DFT results

When MgNi<sub>2</sub>Si (space group Fm-3m) is calculated with DFT (PBEsol), the shear modulus G is 57 GPa and the elastic modulus is 152 GPa.